DFT results

Fe8Ge2Si9 [P4/mmm], no spin / r²SCAN / crystal density 6.35 g cm⁻³ / atomisation energy per atom 4.77 eV/atom / D(EF) 0.138 per eV per atom
MgGa2SiAs4 [I-42m] / r²SCAN / crystal density 4.42 g cm⁻³ / energy above the lowest-energy combination of other phases 14 meV atom⁻¹ / atomisation energy per atom 3.37 eV/atom
GeBi [P-3m1] / r2SCAN+rVV10 / crystal density 7.59 g cm⁻³ / atomisation energy per atom 3.14 eV/atom / D(EF) 0.093 per eV per atom
In2PdSiSe6 [P-3m1] / r2SCAN+rVV10 / crystal density 5.67 g cm⁻³ / energy above the lowest-energy combination of other phases 162 meV atom⁻¹ / atomisation energy per atom 3.48 eV/atom / D(EF) 0.31 per eV per atom
ordered In0.5Ga0.5Sb2 [Cm] / r2SCAN+rVV10 / crystal density 5.98 g cm⁻³ / energy above the lowest-energy combination of other phases 24 meV atom⁻¹
Ni5Sc3La2 [P2_1/m], nonmagnetic calculation / r²SCAN / crystal density 6.37 g cm⁻³ / atomisation energy per atom 4.70 eV/atom / D(EF) 0.687 per eV per atom
Mn2BaN2 [C2/c] / r²SCAN / crystal density 6.11 g cm⁻³ / energy above the lowest-energy combination of other phases 4 meV atom⁻¹ / atomisation energy per atom 4.29 eV/atom
Sc2HPO [P3m1] / r2SCAN+D4 / crystal density 3.45 g cm⁻³ / energy above the lowest-energy combination of other phases 87 meV atom⁻¹
Mg2BaTe3 [P-3m1] / r²SCAN / crystal density 4.98 g cm⁻³ / energy above the lowest-energy combination of other phases 123 meV atom⁻¹ / atomisation energy per atom 3.34 eV/atom
ZrSbAs [C2/m] / r2SCAN+rVV10 / crystal density 7.17 g cm⁻³ / energy above the lowest-energy combination of other phases 136 meV atom⁻¹ / atomisation energy per atom 4.71 eV/atom / D(EF) 0.24 per eV per atom
PtTa5C4 [P6_3/mmc] / GGA-PBEsol / crystal density 15.64 g cm⁻³ / energy above the lowest-energy combination of other phases 50 meV atom⁻¹ / D(EF) 0.50 per eV per atom
ordered Mg2Ge0.5Si0.5O4 [F-43m] / r²SCAN / crystal density 3.99 g cm⁻³ / energy above the lowest-energy combination of other phases 32 meV atom⁻¹ / atomisation energy per atom 5.51 eV/atom
VCrGaN [P63mc] / r²SCAN / crystal density 6.62 g cm⁻³ / energy above the lowest-energy combination of other phases 85 meV atom⁻¹ / atomisation energy per atom 4.60 eV/atom / D(EF) 0.39 per eV per atom
Ga3PdFe [P3m1] / r²SCAN / crystal density 7.99 g cm⁻³ / energy above the lowest-energy combination of other phases 80 meV atom⁻¹ / atomisation energy per atom 3.70 eV/atom / D(EF) 0.36 per eV per atom
CoY2Se2F4 [P2/m] / r2SCAN+rVV10 / crystal density 5.48 g cm⁻³ / energy above the lowest-energy combination of other phases 76 meV atom⁻¹ / atomisation energy per atom 5.60 eV/atom
AgAlS2 [P3m1] / r²SCAN / crystal density 4.51 g cm⁻³ / energy above the lowest-energy combination of other phases 75 meV atom⁻¹ / atomisation energy per atom 3.93 eV/atom; vs experiment: AgAlS2 (chalcopyrite, I-42d): density 3.94 g/cm³